When the recoil ejection of Al(OH) from the surface of AlN(0001) with OH on three in four of the top Al atoms and H<sub>2</sub>O on the rest (entire Al(OH) fragment knocked perpendicularly away from the surface, initially held by 3 Al–N bonds with its Al atom 2.28 Å lower than the highest atom, lateral cell area 1.00 nm², 0 K) is calculated with r²SCAN+rVV10 on r²SCAN geometries (remark: not checked against measurements), the frozen-atom removal energy (to take neutral Al(OH) far away with every atom frozen) is 10.11 eV.

We ran r²SCAN on a periodically ordered alloy containing 1 O_Ge per 16 Ge lattice sites in germanium in Fd-3m, cubic (Ge<sub>15</sub>O, Imm2, net charge 0, shear plane (111), shear direction [11-2], other σ<sub>ij</sub> = 0) (remark: the cell distorts with no load, and only one orientation of that was followed) and found that its volume change (at 21% shear strain) is -0.4 %, its volume change (at 24.5% shear strain) is -0.6 %, its volume change (at 28% shear strain) is -1.3 % and its volume change (at 31.5% shear strain) is -2.3 %.

When the Si–Si bond-breaking reaction of OH⁻ with SiH<sub>3</sub>-SiH<sub>3</sub>, a cluster model for silicon, in water (no further explicit solvent waters, etchant at 1 M, associative pathway) is calculated with r²SCAN-D4/SMD//B3LYP-D4 (remark: this method missed its lab check; no saddle was found, so a constrained structure stands in for it; in ωB97M-V/SMD it lies below a neighboring minimum, so is no barrier from that side; with so few waters the separated reactants lie too high, so the etchant seems too reactive), the Gibbs energy of the second transition state relative to the separated reactants (Si-Si breaks, 25 °C) is -12.5 kJ/mol.

When As on Ga's site in GaAl3P4 in P-43m (an ordered alloy) is calculated with r²SCAN, the unpaired electrons (charge +2) is 0.0, the unpaired electrons (charge +1) is 1, the unpaired electrons (charge 0) is 0.0 and the local moment on the As atom (charge +1, in its PAW sphere) is 0.08 μB.

We ran DD-r²SCAN on the magnesium-silicon pair (Mg<sub>Al</sub>–Si<sub>Al</sub>) in rhombohedral lanthanum aluminate in R-3c, rhombohedral (most favourable atomic arrangement for each defect charge) (remark: rough, as the host's stress is far from linear; not checked against measurements) and found that its pressure coefficient of the transition level's height above the valence band (+2/+1) is -9 meV/GPa and its pressure coefficient of the transition level's depth below the conduction band (+2/+1) is 0 meV/GPa.

We ran HSE06-D3(BJ)//r²SCAN+rVV10 on the etch step (*N)SiF3 + CH3F(g) → *N(CH3) + SiF4(g) (CH3F breaking the last Si-N back bond; once the site has reacted with 2 HF) on amorphous Si<sub>3</sub>N<sub>4</sub> terminated with 4.3 F atoms and 4.3 NH groups per nm² (Si site with initial Si-F bond lengths of 1.57, 1.58 and 1.58 Å and Si-N of 1.67 Å, cleavage of the 1.67 Å bond, 1.16 nm² surface cell) (remark: one patch of a glass that a learned potential made; one site of one small amorphous model; the surface is metastable, as it has a lower form) and found that its calculated gap of the thin slab with its surface states (before the step) is 5.08 eV, its highest occupied level of the slab (before the step, relative to vacuum) is -6.86 eV, its lowest unoccupied level of the slab (before the step, relative to vacuum) is -1.79 eV and its calculated gap of the thin slab with its surface states (at the transition state) is 1.78 eV.

We ran HSE on the gallium-titanium pair (Ga<sub>Mg</sub>–Ti<sub>Mg</sub>) in magnesium oxide in Fm-3m, cubic (charge 0, spin 1/2, about C2v symmetry, nucleus: O with 5 Mg at 2.10 to 2.14 Å and 1 Ti at 2.11 Å, 2.11 Å from the atom with the most spin, mean of 2 alike) (remark: this charge is never the stable one) and found that its principal ¹⁷O hyperfine value (smallest in size) is 3.53 MHz, its principal ¹⁷O hyperfine value (middle in size) is 3.83 MHz, its principal ¹⁷O hyperfine value (largest in size) is -9.34 MHz and its core-polarization part of the isotropic ¹⁷O hyperfine coupling is 2.08 MHz.

When the protonolysis reaction HfHF<sub>3</sub>(g) + H<sub>2</sub>(g) → HfH<sub>2</sub>F<sub>2</sub>(g) + HF(g) is calculated with ωB97X-D3(BJ), the reaction entropy at 298 K and 1 bar is 24.0 J/(mol K) and the zero-point contribution to the reaction enthalpy is 8.3 kJ/mol.

We ran r²SCAN+rVV10 on a free-standing (10-11) La<sub>2</sub>O<sub>3</sub> slab (hexagonal, P-3m1) comprising 6 cation layers (indexed with a = 3.9 Å, b = 3.9 Å, c = 6.1 Å, (2×1) slab, each surface with 5 adsorbed H<sub>2</sub>O per 55 Å²) (remark: the same calculation in HSE06 missed its lab check; sensitive to the arrangement of H; the k-mesh can miss a band edge) and found that its ionisation energy (from the bulk band edge, mean of both faces) is 5.75 eV.

When the reaction Cu(dmap)2* → Cu(CH3N(CH3)CH2CH(CH2)O)(dmap)* + H* on Al-terminated θ-CuAl2(001) precovered with 1.6 dmap per nm² (1.83 nm² cell, dmap: 1-dimethylamino-2-propoxide) is calculated with RPBE//rev-vdW-DF2 (remark: the surface itself rearranges; the layer rearranges into a higher form than its reference, and a lower one may exist), the energy of the transition state relative to the gas-phase reactant is 1.15 eV.

We ran rev-vdW-DF2//r²SCAN+rVV10 on the reaction O-H* + O-AlBr2* → (O)2AlBr* + HBr (later ligand exchange; following O-H* + AlBr3 → O-AlBr2* + HBr; the grafted Al is bonded to one O and one OH of the surface) on amorphous SiO2 with 4.1 OH per nm² (1.45 nm² cell) (remark: r2SCAN+rVV10 missed its lab check on barriers; one patch of a glass that a learned potential made) and found that its activation barrier is 1.26 eV.

We ran RPBE on r²SCAN geometries on Ca migration by the vacancy mechanism in ZrSi2 in Cmcm (on Si's site, paired with a vacancy of Si, axes c < a < b) (remark: not checked against measurements; activation energies built on it missed their lab check) and found that its migration barrier (along [100]) is 1.64 eV, its upper bound on the migration barrier (within the (010) plane) is 1.69 eV, its upper bound on the migration barrier (in all three dimensions) is 2.68 eV and its top of the highest hop in which the guest moves (above the lowest guest-vacancy pair) is 1.64 eV.

We ran DD-PBE0 on HSE06 geometries on the silicon-titanium pair (Si<sub>Ga</sub>–Ti<sub>Ga</sub>) in β-gallium oxide (q = +1, S = 1/2, at the Ga site with 4 O neighbors (avg. 1.84 Å) and the Ga site with 6 O neighbors (avg. 2.00 Å), approximately Cs symmetry) and found that its net spin on all the Ga atoms is 0.02 electrons, its net spin on all the O atoms is 0.08 electrons, its net spin on all the Si atoms is 0.00 electrons and its net spin on all the Ti atoms is 0.90 electrons.

When an O atom (bonded to 4 In; 2.85 Å from the defect) at an O vacancy holding one H (charge +1; as H on metal; the missing O was bonded to 2 In and 1 Ga; nearest metals In at 1.8 Å, In at 2.2 Å, Ga at 2.8 Å, In at 3.2 Å and In at 3.6 Å) in amorphous In-Ga-Zn oxide (In:Ga:Zn = 10:1:1) is calculated with r²SCAN (remark: not checked against measurements; a learned potential made the glass; without the cell's charged background, about 0.2 eV higher per unit of positive charge; with the core hole its sign may differ), the initial-state O 1s binding-energy shift (relative to its element's mean in the defect-free film) is 0.44 eV and the initial-state O 1s binding-energy shift (relative to the same atom without the defect) is 0.17 eV.

When an O atom (bonded to 2 In and 1 Ga; 3.26 Å from the defect) (the lower in coupling of 2 such) at two interstitial H from a split H2 (charge 0; as one H on metal and a hydroxyl; the metals nearest to either H are In at 1.9 Å, In at 2.4 Å, Ga at 2.4 Å, In at 2.5 Å and In at 2.9 Å) in amorphous In-Ga oxide (In:Ga = 3:1) is calculated with r²SCAN (remark: such values missed their lab check; a learned potential made the glass), the quadrupole coupling C_Q of ¹⁷O is 3.96 MHz and the field-gradient asymmetry η is 0.83.

We ran r²SCAN on r²SCAN+rVV10 geometries on 2H-MoTe2 (P63/mmc) with V on 4.17% of the Mo sites (5.4×10²⁰ cm⁻³) (bulk layered crystal, periodic array of neutral dopants, at the undoped r2SCAN+rVV10 lattice, no spin-orbit coupling) (remark: not checked against measurements) and found that its Fermi level below the valence band edge (undoped host with as many holes in rigid bands) is 0.139 eV and its density of states at the Fermi level (undoped host with as many holes in rigid bands) is 8.1e+21 per eV per cm³.

We ran RPBE on r²SCAN geometries on Mn migration by the vacancy mechanism in Ti2CN in I41/amd (an ordered alloy, on Ti's site, paired with a vacancy of Ti) (remark: the same calculation in r2SCAN missed its lab check; diffusion in real samples may be far faster) and found that its activation energy of diffusion with equilibrium vacancies (against bulk Ti) is 8.60 eV.

When the aqueous cleavage of the Si-N bond of Si(SiH3)3-NHSiH3 (a cluster model of silicon-rich nitride) by HF2⁻ (3 further explicit waters, etchant at 1 mol/L, associative path) is calculated with LC-ωPBE-D3(BJ)/SMD//B3LYP-D4 (remark: this method missed its lab check; the change with temperature is unreliable; ωB97M-V's Si-N barriers are far below those from measured etch rates), the log10 of the Eyring rate per bond in s⁻¹ (80 °C, 1 mol/L of etchant) is 4.3.

We ran r²SCAN on an O atom (bonded to 1 In and 3 Zn; 3.80 Å from the defect) at an O vacancy holding two H (charge +2; as one H on metal and a hydroxyl; the missing O was bonded to 4 In; nearest metals In at 2.2 Å, In at 2.2 Å, In at 2.5 Å, Zn at 3.0 Å and In at 3.1 Å) in non-crystalline In–Ga–Zn oxide with [In]:[Ga]:[Zn] = 2:1:3 (remark: not checked against measurements; a learned potential made the glass; includes a lasting rearrangement of the glass; without the cell's charged background, about 0.2 eV higher per unit of positive charge; with the core hole its sign may differ) and found that its initial-state O 1s binding-energy shift (relative to its element's mean in the defect-free film) is 0.06 eV and its initial-state O 1s binding-energy shift (relative to the same atom without the defect) is 0.10 eV.

When the Si–Ge oxidation reaction between HO<sub>2</sub>⁻ and the Si(OH)F<sub>2</sub>–GeH<sub>3</sub> molecular cluster model of SiGe in aqueous solution (3 extra explicit H2O, [etchant] = 1 M, multistep oxidation pathway) is calculated with LC-ωPBE-D3(BJ)/SMD//B3LYP-D4 (remark: this method missed its lab check; the change with temperature is unreliable; another of the molecules may react from a side branch more easily; rough, as its top isn't a saddle; ωB97M-V's barriers for Ge and SiGe are far above those from measured etch rates), the log10 of the Eyring rate per bond in s⁻¹ (80 °C, 1 mol/L of etchant) is 5.3.

When N on P's site next to a vacancy of Ga in zinc-blende GaP in F-43m (charge -1, spin 1, about C3v symmetry, nucleus: Ga with 4 P at 2.36 to 2.37 Å, 4.64 Å from the atom with the most spin, mean of 3 alike) is calculated with PBEsol on HSE06 geometries, the net spin on the atom (in its Voronoi cell) is 0.000 electrons.

When an O atom (bonded to 3 Ga; to 1 In and 3 Ga without the defect; 3.03 Å from the defect) at an O vacancy holding one H (charge +1; as H on metal; the missing O was bonded to 3 In and 1 Ga; nearest metals In at 2.5 Å, In at 2.5 Å, In at 2.7 Å, Ga at 2.7 Å and In at 3.0 Å) in amorphous oxide of In and Ga in the atomic ratio 1:1 is calculated with LAK on r²SCAN geometries (remark: such values missed their lab check; a learned potential made the glass; includes a lasting rearrangement of the glass), the quadrupole coupling C_Q of ¹⁷O is 4.25 MHz.

When a Si atom (bonded to 3 O at 1.60 to 1.63 Å and 1 N at 1.74 Å; bonded to the added N; 3.3 Å into the amorphous SiO2 from the interface) at an O vacancy with added N (charge +1; 1.6 Å into the amorphous SiO2 from the interface) in a stack of model 2 of an amorphous SiO<sub>2</sub> film on amorphous InGaZnO<sub>4</sub> is calculated with HSE (remark: one small model of the interface), the intrinsic-atomic-orbital (IAO) charge of Si (ground state) is 1.76 e.

We ran RPBE-D3(0) on r²SCAN+rVV10 geometries on one B atom on suspended 1H-WSe<sub>2</sub> monolayer with a closest-spaced top–bottom pair of Se vacancies (permeation TS) (remark: bonds of the sheet break open) and found that its net spin moment is 1 μB.